According to r²SCAN, dissolved Ge in WC (P-6m2) (rich limits set by the pure elements or spontaneous vacancies, ignoring other compounds) (remark: this method missed its lab check) has a Q (V_W mechanism, equilibrium, W-rich, from the most stable site) of 10.41 eV, a Q (V_C mechanism, equilibrium, W-rich, from the most stable site) of 5.83 eV, a Q (V_W mechanism, equilibrium, C-rich, from the most stable site) of 9.02 eV and a Q (V_C mechanism, equilibrium, C-rich, from the most stable site) of 6.30 eV.